Calculated properties

Q: What does r2SCAN give for K2SeO4 (space group Pnma)?
A: The splitting of the top two valence bands is 0.00 eV.

Task: estimate the r2SCAN result for Ti2ON2 (space group P1).
Answer: splitting of the top two valence bands 0.05 eV

Q: What does r2SCAN give for BaBO2(OH) (space group P21/c)?
A: The splitting of the top two valence bands is 0.00 eV.

Task: estimate the r2SCAN result for LuCuS2 (lutetium copper sulfide) (space group Pnma).
Answer: splitting of the top two valence bands 0.00 eV

Q: What does r²SCAN+rVV10 give for Cs2CePm2Se6 (cesium cerium promethium selenide) (space group C2/m)?
A: The splitting of the top two valence bands is 0.00 eV.

Q: What does r2SCAN give for RbZn2(BO3)Cl2 (space group R32)?
A: The splitting of the top two valence bands is 0.40 eV.

Task: estimate the r²SCAN+rVV10 result for AlSeBr7 (space group Pc).
Answer: splitting of the top two valence bands 0.00 eV

Q: What does r²SCAN+rVV10 give for Na2ErSbTe4 (space group P2/m)?
A: The splitting of the top two valence bands is 0.84 eV.

Q: What does r2SCAN give for LiSbSeS (space group Cc)?
A: The splitting of the top two valence bands is 0.05 eV.

Q: What does r2SCAN give for MgAl2Si6O16 (space group P1)?
A: The splitting of the top two valence bands is 0.01 eV.

Task: estimate the r²SCAN+rVV10 result for CsKSnSeS2 (space group C2/m).
Answer: splitting of the top two valence bands 0.05 eV

Q: What does r²SCAN+rVV10 give for La3N2Br3 (space group Cmcm)?
A: The splitting of the top two valence bands is 0.00 eV.

Q: What does r²SCAN+rVV10 give for Rb2Cd2InCl7 (rubidium cadmium indium chloride) (space group I4/mmm)?
A: The splitting of the top two valence bands is 0.17 eV.

Q: What does r2SCAN give for SmTmS3 (samarium thulium sulfide) (space group Pnma)?
A: The splitting of the top two valence bands is 0.00 eV.

Task: estimate the r²SCAN+rVV10 result for Ba2Te2S5 (space group P-1).
Answer: splitting of the top two valence bands 0.80 eV

Task: estimate the r2SCAN result for Y2CrN4 (yttrium chromium nitride) (space group P21/m).
Answer: splitting of the top two valence bands 0.48 eV

Task: estimate the r2SCAN result for Bi2B8O15 (space group P-1).
Answer: splitting of the top two valence bands 0.20 eV

Task: estimate the r2SCAN result for Sr4WN4Cl2 (space group P21/m).
Answer: splitting of the top two valence bands 0.00 eV

Q: What does r2SCAN give for KTb2CuS4 (space group Cmcm)?
A: The splitting of the top two valence bands is 0.08 eV.

Task: estimate the r2SCAN result for MgZrNi2Sb2 (magnesium zirconium nickel antimonide) (space group I-42d).
Answer: splitting of the top two valence bands 0.13 eV

Task: estimate the r²SCAN+rVV10 result for BaTeS3 (space group Pna21).
Answer: splitting of the top two valence bands 0.30 eV

Q: What does r2SCAN give for Sr3ZrSi2O9 (space group P21/c)?
A: The splitting of the top two valence bands is 0.00 eV.

Task: estimate the r2SCAN result for La2GeTaN5 (space group Cmc21).
Answer: splitting of the top two valence bands 0.00 eV

Q: What does r²SCAN+rVV10 give for Sr2ScAlTe5 (strontium scandium aluminum telluride) (space group Cmc21)?
A: The splitting of the top two valence bands is 0.00 eV.